Al0.25Mn0.75B2 (P6/mmm), random alloy / r²SCAN / volume 8 Å³ per atom
NaCl-type BaS, P replacing S (PS), in the growth that favours it most / r²SCAN+rVV10 with HSE06 band edges (remark: further charges may be stable) / formation energy with Fermi level in mid gap 1.17 eV
Au3 Ca1 Ga1 (Pa-3, cubic), (100) surface plane, Au-terminated, with CaGa beneath / r²SCAN / tensile surface stress averaged over directions 1.6 N/m
La2 O5 Si1 (C2/c, monoclinic), (20-1) surface plane, terminated by half a layer of O, with O beneath, from the bulk band edges / HSE06 / ionization energy 7.0 eV
beta-Ga2O3 (C2/m, monoclinic), vacancy–Be complex (VGa–BeGa) / r²SCAN (remark: Be_Ga–v_Ga can rearrange into a lower defect; v_Ga can rearrange into a lower defect) / binding energy (positive if they attract) (Be_Ga(-1) + v_Ga(-1) → Be_Ga–v_Ga(-2)) -0.11 eV
TaRu7 (P-6m2), dilute Si solute / r²SCAN (remark: it replaces Ru; with a chemical potential of 0.0 eV for the replaced atom) / heat of solution from its element -0.99 eV
columbite-type MgV2O6, N replacing O (N(O)), site 8d at 0.25 0.36 0.4 / r²SCAN with HSE06 band edges (remark: further charges may be stable) / zero phonon line (hole capture at charge -1) 1.81 eV / relaxation energy (hole capture at charge -1) 0.84 eV / mean phonon energy (hole capture at charge -1) 64 meV / lower bound on the Huang Rhys factor (hole capture at charge -1) 13.2 / classical barrier to nonradiative capture (hole capture at charge -1) 0.28 eV / emission peak if radiative (hole capture at charge -1) 0.97 eV
Bi1 Br1 Cu3 O8 Se2 (Pmmn, orthorhombic) / r²SCAN+rVV10 / layer electron affinity 4.42 eV / layer net moment 3 μB per formula unit / layer thickness between outermost nuclei 6.01 Å / layer spacing in the crystal 7.22 Å / shortest contact between layers 2.77 Å